Within r2SCAN, Os on Zr's site in monoclinic ZrO2 in P21/c (net spin 2 μB at charge 0 and 1 μB at charge -1) (remark: the host also self-traps holes; such values missed their lab check) is found to have an emission FWHM at 0 K for hole capture in charge state -1 of 0.48 eV.

Interstitial N in wurtzite GaN in P63mc (net spin 1 μB at charge +2 and 2 μB at charge +1) was studied in HSE06 (remark: such values missed their lab check), where its emission bandwidth at 0 K for electron capture by a center of charge +2 equals 0.53 eV.

Within HSE06, an Au_Si center in alpha-quartz silicon(IV) oxide in P3221, No. 154 (total magnetic moment 1 μB for q = 0 and 0 μB for q = -1) (remark: such values missed their lab check) is found to have an emission bandwidth at 0 K for electron capture by a center of charge 0 of 0.58 eV.

Within DD-r2SCAN, C on N's site in wurtzite AlN in P63mc (net spin 2 μB at charge +1 and 1 μB at charge 0) (remark: such values missed their lab check) is found to have an emission bandwidth at 0 K for electron capture by a center of charge +1 of 0.58 eV.

Within HISS, the Li_Zn–Vac_In complex in indium gallium zinc oxide in P2/m, No. 10 (cation-ordered model, 6-fold O-coordinated In site, mean neighbour distance 2.19 Å, spin moment 2 μB at charge 0 and 1 μB at charge -1) (remark: the same atoms are lower as another defect; such values missed their lab check) is found to have an emission bandwidth at 0 K for electron capture by a center of charge 0 of 0.53 eV.

A Mn_Hf center in hafnium zirconate in Pc, No. 7 (total magnetic moment 2 μB for q = +1 and 3 μB for q = 0) was studied in DD-r2SCAN (remark: the spin is unsure; may be a broken-symmetry spin state; such values missed their lab check), where its emission bandwidth at 0 K for electron capture by a center of charge +1 equals 0.51 eV.

Te on Si's site next to a vacancy of Si in diamond cubic Si in Fd-3m (net spin 2 μB at charge 0 and 1 μB at charge -1) was studied in r2SCAN (remark: the spin is unsure; such values missed their lab check), where its emission FWHM at 0 K for hole capture in charge state -1 equals 0.11 eV.

Within HSE06, a C_N center in β-trisilicon tetranitride (at the N site with 3 Si neighbors (average distance 1.74 Å), spin moment 1 μB in the 0 charge state and 0 μB in the -1 charge state, with the 0 charge state in a metastable structure) (remark: such values missed their lab check) is found to have an emission bandwidth at 0 K for electron capture by a center of charge 0 of 0.64 eV and an emission FWHM at 0 K for hole capture in charge state -1 of 0.62 eV.

As on O's site in β-Ga2O3 in C2/m (on the O site with 3 Ga neighbours at a mean 1.87 Å, net spin 0 μB at charge +1 and 1 μB at charge 0, in a metastable form at charge 0) was studied in HISS (remark: one charge is never the lowest (negative U); the host also self-traps holes; such values missed their lab check), where its emission FWHM at 0 K for hole capture in charge state 0 equals 0.54 eV.

An Os_Al center in α-aluminum(III) oxide (total magnetic moment 2 μB for q = +1 and 1 μB for q = 0) was studied in HSE06 (remark: such values missed their lab check), where its emission bandwidth at 0 K for electron capture by a center of charge +1 equals 0.72 eV and its emission FWHM at 0 K for hole capture in charge state 0 equals 0.70 eV.

A Hf_i center in monoclinic hafnium(IV) oxide (total magnetic moment 0 μB for q = +4 and 1 μB for q = +3) was studied in r2SCAN (remark: such values missed their lab check), where its emission bandwidth at 0 K for electron capture by a center of charge +4 equals 0.47 eV.

Within DD-r2SCAN, the Mg_Si–Vac_C complex in 4H-carborundum (hexagonal Si site plus cubic (k) C site, M(q = +1) = 1 μ_B, M(q = 0) = 0 μ_B) (remark: such values missed their lab check) is found to have an emission bandwidth at 0 K for electron capture by a center of charge +1 of 0.43 eV.

Within DD-r2SCAN, a vacancy of Si in HfSiO4 in I41/amd (net spin 4 μB at charge +2 and 3 μB at charge +1, in a metastable form at charge +1) (remark: the same atoms are lower as another defect; such values missed their lab check) is found to have an emission bandwidth at 0 K for electron capture by a center of charge +2 of 0.51 eV.

Within r2SCAN, a B_i center in zincblende SiGe in F-43m, No. 216 (atomically ordered alloy, net magnetization 0 μB/cell (q = +1), 1 μB/cell (q = 0), metastable structure at q = +1) (remark: one charge is never the lowest (negative U); such values missed their lab check) is found to have an emission FWHM at 0 K for hole capture in charge state 0 of 0.13 eV.

Within HSE06, Ag on Ge's site in diamond-cubic Ge in Fd-3m (net spin 2 μB at charge -1 and 1 μB at charge -2) (remark: the spin is unsure; such values missed their lab check) is found to have an emission bandwidth at 0 K for electron capture by a center of charge -1 of 0.07 eV and an emission FWHM at 0 K for hole capture in charge state -2 of 0.05 eV.

A Vac_O center in sinoite (disilicon dinitride oxide) (total magnetic moment 1 μB for q = +1 and 0 μB for q = 0) was studied in DD-r2SCAN (remark: one charge is never the lowest (negative U); such values missed their lab check), where its emission bandwidth at 0 K for electron capture by a center of charge +1 equals 0.71 eV.